Q: What does PBEsol+D3(BJ) give for a neutral S vacancy (V_S) (next to 1 Cd and 3 Mg) in Cd2MgS3 (space group #156) (24-atom supercell, referenced to the pure elements) (remark: doubtful: it includes the strain energy of another functional's geometry)?
A: The formation energy is 3.95 eV.

Task: estimate the GGA-PBE result for a neutral interstitial O atom (O_i) in ZnSe (32-atom supercell, Se-rich conditions).
Answer: formation energy 0.23 eV

Task: estimate the PET-OMat-S (machine-learned potential) result for neutral Ta on the W site (Ta_W) in TaWC (space group #156) (27-atom supercell, referenced to the pure elements).
Answer: formation energy -0.86 eV

Q: What does DFT-LDA give for a neutral Ta interstitial (Ta_i) in TaMoS3Te (space group #156) (24-atom supercell, referenced to the pure elements) (remark: doubtful: it includes the strain energy of another functional's geometry)?
A: The formation energy is -0.73 eV.

Task: estimate the PET-OMAD-S (machine-learned potential) result for a neutral Pd vacancy in BiPd (space group P63/mmc) (32-atom cell, Pd-rich).
Answer: formation energy 0.83 eV

Q: What does GGA-PBEsol give for a neutral Pt vacancy in a sheet of PtSe2 (36-atom cell, Pt-rich)?
A: The formation energy is 3.33 eV.

Q: What does GGA-PBEsol give for a neutral interstitial O atom (O_i) in Fe (space group #225) (27-atom supercell, referenced to the pure elements) (remark: doubtful: the cells may be in different spin or electronic states, so their differences needn't come from the stated change)?
A: The formation energy is -0.74 eV.

Task: estimate the GGA-PBE result for a neutral Ga vacancy (V_Ga) (site 3 of 4) in InGa4P4Sb (space group #8) (30-atom supercell, referenced to the pure elements) (remark: doubtful).
Answer: formation energy 3.83 eV

Q: What does vdW-DF-cx give for a neutral Se-on-S antisite in Al4Se3S (space group P3m1) (32-atom cell, from the pure elements) (remark: doubtful: it includes the strain energy of another functional's geometry)?
A: The formation energy is 0.49 eV.

Q: What does r²SCAN give for a neutral C vacancy (V_C) in Zr2CS MAX phase (32-atom supercell, referenced to the pure elements)?
A: The formation energy is 3.47 eV.

Task: estimate the GGA-PBEsol result for a neutral Cr vacancy in CrMnB2 (space group Amm2) (24-atom cell, from the pure elements).
Answer: formation energy 2.86 eV

Task: estimate the GGA-PBEsol result for a neutral N vacancy (V_N) (site 3 of 3) in YSc5N6 (space group #164) (36-atom supercell, referenced to the pure elements).
Answer: formation energy 3.24 eV

Task: estimate the DFT-LDA result for a neutral O interstitial in WMoS2Se2 (space group P-6m2) (24-atom cell, from the pure elements) (remark: doubtful: it includes the strain energy of another functional's geometry).
Answer: formation energy 0.20 eV

Q: What does MS2 give for a neutral Te vacancy (V_Te) (site 4 of 6) in BiSb3Te6 (space group #8) (30-atom supercell, referenced to the pure elements) (remark: doubtful: it includes the strain energy of another functional's geometry)?
A: The formation energy is 1.42 eV.

Q: What does GGA-PBE give for a neutral Pt vacancy (V_Pt) in NiAs-type PtSb (space group #194) (32-atom supercell, Sb-rich conditions)?
A: The formation energy is -0.18 eV.

Task: estimate the SevenNet-l3i5 (machine-learned potential) result for a neutral interstitial B atom (B_i) in rutile-type OsO2 (24-atom supercell, O-rich conditions).
Answer: formation energy 1.27 eV

Q: What does DFT-LDA give for a neutral Mg vacancy (V_Mg) (next to 2 As and 10 Mg) in Mg6SnAs (space group #38) (32-atom supercell, referenced to the pure elements)?
A: The formation energy is 0.25 eV.

Q: What does r²SCAN give for a neutral interstitial O atom (O_i) in Al2B4PN5 (space group #21) (24-atom supercell, referenced to the pure elements) (remark: doubtful: it includes the strain energy of another functional's geometry)?
A: The formation energy is 0.70 eV.

Task: estimate the PET-OMat-S (machine-learned potential) result for a neutral Sn vacancy (V_Sn) in Ni4Al3Sn (space group #229) (32-atom supercell, referenced to the pure elements).
Answer: formation energy 0.97 eV

Q: What does SCAN give for a neutral Ge vacancy (V_Ge) in GeSb2Se4 (space group #166) (28-atom supercell, referenced to the pure elements) (remark: doubtful: it includes the strain energy of another functional's geometry)?
A: The formation energy is 0.62 eV.

Task: estimate the GGA-PBEsol result for neutral As on the P site (As_P) in CaFe2PAs (space group #107) (25-atom supercell, referenced to the pure elements).
Answer: formation energy 0.94 eV

Q: What does SCAN give for a neutral Sr vacancy in SrSnP (space group P4/nmm) (24-atom cell, from the pure elements) (remark: doubtful: it includes the strain energy of another functional's geometry)?
A: The formation energy is 4.69 eV.

Q: What does GGA-PBEsol give for a neutral Y vacancy (V_Y) in YSc2GaN4 (space group #160) (32-atom supercell, referenced to the pure elements) (remark: doubtful: it includes the strain energy of another functional's geometry)?
A: The formation energy is 8.20 eV.

Task: estimate the r²SCAN result for neutral Al on the P site (Al_P) in AlPS4 (space group #82) (30-atom supercell, referenced to the pure elements).
Answer: formation energy 0.48 eV

Task: estimate the DFT-LDA result for a neutral Ge vacancy (V_Ge) (site 2 of 4) in Sn2Ge2SSe3 (space group #6) (32-atom supercell, referenced to the pure elements).
Answer: formation energy 1.36 eV

Task: estimate the PET-MAD-S 1.6+D3(BJ) (machine-learned potential) result for a neutral N vacancy (V_N) (next to 3 Al, 1 Ga and 2 Sc) in Sc3GaAl4N8 (space group #166) (32-atom supercell, referenced to the pure elements).
Answer: formation energy 3.89 eV

Task: estimate the RPBE result for a neutral Hf vacancy (V_Hf) in a sheet of HfSTe (36-atom supercell, referenced to the pure elements) (remark: doubtful: it includes the strain energy of another functional's geometry).
Answer: formation energy 3.62 eV

Q: What does GGA-PBE give for a neutral Ti vacancy (V_Ti) (6-fold site) in BaSrTi2O6 (space group #99) (40-atom supercell, referenced to the pure elements)?
A: The formation energy is 14.23 eV.

Task: estimate the r2SCAN+rVV10 result for neutral Sb on the Bi site (Sb_Bi) in GeBiSbTe4 (space group #160) (28-atom supercell, referenced to the pure elements) (remark: doubtful: it includes the strain energy of another functional's geometry).
Answer: formation energy 0.29 eV

Task: estimate the GGA-PBEsol result for a neutral P vacancy (V_P) (next to 4 In) in In2AlP3 (space group #156) (24-atom supercell, referenced to the pure elements) (remark: doubtful: it includes the strain energy of another functional's geometry).
Answer: formation energy 2.26 eV

Q: What does r²SCAN give for a neutral Cd vacancy (V_Cd) (site 3 of 4) in Cd4Hg2SSe5 (space group #8) (36-atom supercell, referenced to the pure elements)?
A: The formation energy is 3.65 eV.

Q: What does r²SCAN give for a neutral interstitial N atom (N_i) in In2GaTe3 (space group #164) (24-atom supercell, referenced to the pure elements)?
A: The formation energy is 1.84 eV.